| Crystal | System | Theory | Remark | Result |
|---|---|---|---|---|
| initially clean GaAs(110) with 2.2 adsorbed HCl molecules per nm² | surface unit cell of 1.35 nm² | r2SCAN+rVV10 | - | mean Bader charge before modification of surface As bonded to 1 H of the added atoms -0.63 e; mean Bader charge of surface As bonded to 1 added H, after modification -0.30 e; mean As–Ga back-bond length before modification, for back bonds that stay intact, surface As bonded to 1 of the added H 2.435 Å; d_bb(As–Ga), mean over intact back bonds, after modification, surface As bonded to 1 added H 2.457 Å |
| initially bare Au(100), after adsorbing 17.8 Cl per nm² | 1.34 nm² cell | r2SCAN+rVV10 | a lower structure may exist; a rebuilt layer, which a real surface needn't reach | mean Bader charge before the modification, lifted surface Au bonded to 4 Cl of the added atoms -0.05 e; mean Bader charge after the modification, lifted surface Au bonded to 4 Cl of the added atoms 0.80 e; initial (pre-modification) average length of the surviving Au–Au back bonds of a lifted surface Au that gains 4 Cl from the added atoms 2.900 Å; mean Au–Au back-bond length after modification (intact bonds, lifted surface Au bound to 4 added Cl) 3.429 Å |